Calculated properties

Compound, Case, Functional, Remark, Electromechanical coupling kt² [%]
wurtzite Al0.67Sc0.33N with Zn on 6.25% of the cation sites and compensating vacancies on 2.08% of the N sites, "stress-free, one quasi-random Al29Sc16Zn3N47 cell", HSE06, the same calculation in r2SCAN+rVV10 missed its lab check, 21.9
Y-doped wurtzite Zn0.67Mg0.33O with Y on 8.33% of cation sites and charge-compensating vacancies on 4.17% of cation sites, "fully relaxed, single Zn26Mg16Y4O48 SQS", LDA, not checked against measurements, 14.8
wurtzite AlN with In on 33.3% of the cation sites, "(0001) film at -1% biaxial strain, one quasi-random Al32In16N48 cell", r²SCAN, the same calculation in r2SCAN+rVV10 missed its lab check, 3.6
wurtzite ZnO with Li on 25% of the cation sites and Ga on 25% of the cation sites, "stress-free, one quasi-random Zn24Li12Ga12O48 cell", r²SCAN, not checked against measurements, 9.4
wurtzite GaN with Sc on 50% of the cation sites, "(0001) film at +3% biaxial strain, one quasi-random Ga24Sc24N48 cell", r2SCAN+rVV10, not checked against measurements, 41.7
wurtzite GaN with Be on 12.5% of the cation sites and Hf on 12.5% of the cation sites, "stress-free, one quasi-random Ga36Be6Hf6N48 cell", LDA, not checked against measurements, 9.5
"wurtzite AlN alloyed with Zn and Ti at 16.7% and 16.7% of the cation sites, respectively", "(0001) layer biaxially strained by -2%, one Al32Zn8Ti8N48 quasirandom cell, no configurational averaging", GGA-PBEsol, the same calculation in r2SCAN+rVV10 missed its lab check, 3.6
"wurtzite ZnO alloyed with Na and Y at 4.17% and 4.17% of the cation sites, respectively", "fully relaxed, single Zn44Na2Y2O48 SQS", r²SCAN, not checked against measurements, 11.7
AlN (wurtzite), σ = 0, HSE06, the same calculation in r2SCAN+rVV10 missed its lab check, 7.1
lutetium-doped wurtzite GaN (16.7% of cation sites), "(0001) layer biaxially strained by 0%, one Ga40Lu8N48 quasirandom cell, no configurational averaging", r²SCAN, not checked against measurements, 4.4
gadolinium-doped wurtzite AlN (25% of cation sites), "fully relaxed, single Al36Gd12N48 SQS", GGA-PBEsol, the same calculation in r2SCAN+rVV10 missed its lab check, 10.2
"wurtzite AlN alloyed with Zn and Zr at 12.5% and 12.5% of the cation sites, respectively", "fully relaxed, single Al36Zn6Zr6N48 SQS", HSE06, the same calculation in r2SCAN+rVV10 missed its lab check, 12.3
boron-doped wurtzite GaN (2.08% of cation sites), "fully relaxed, single Ga47BN48 SQS", r²SCAN, not checked against measurements, 1.3
scandium-doped wurtzite AlN (25% of cation sites), "(0001) layer biaxially strained by -3%, one Al36Sc12N48 quasirandom cell, no configurational averaging", LDA, the same calculation in r2SCAN+rVV10 missed its lab check, 7.0
w-Al0.75Sc0.25N with 6.25% O on the anion sublattice and 2.08% compensating vacancies on the cation sublattice, "fully relaxed, single Al35Sc12N45O3 SQS", LDA, the same calculation in r2SCAN+rVV10 missed its lab check, 16.9
"wurtzite AlN alloyed with Li and P at 16.7% and 16.7% of the cation sites, respectively", "fully relaxed, single Al32Li8P8N48 SQS", r²SCAN, the same calculation in r2SCAN+rVV10 missed its lab check, 8.0